DFT results

formula & space group & system & functional & result \\
\hline
Hf6Mo3Tl2In & Cmmm & - & r2SCAN & density 12.95 g/cm³; mean distance to the nearest neighbour 2.917 Å; lattice constant a 4.886 Å; lattice constant b 14.67 Å; lattice constant c 6.736 Å; mean distance from In to its 14 nearest neighbours 3.222 Å \\
CdGa4Bi4Te & No. 160 & (11-20) biaxial strain, ε = -1.5% & PBEsol & lowest optical phonon at the zone centre (negative if imaginary) 20.05 cm⁻¹ \\
Fr2GeCl4 & No. 139 & - & HISS & elastic Debye temperature 141.6 K \\
Si2CGe & Fmm2 & - & GFN1-xTB (tight binding) & volume 17.8 Å³/atom \\
WTiC & P-3m1 & on the lattice of WMoC & HSE06 & calculated band gap 0.00 eV \\
SbH & No. 11 & - & SCAN+rVV10 & volume 20.6 Å³/atom \\
CdHg2ZnTe4 & No. 115 & - & PBEsol+D3 & formation energy -0.21 eV/atom \\
NaCaLuF6 & No. 143 & - & DD-r2SCANH & calculated smallest direct gap 13.10 eV \\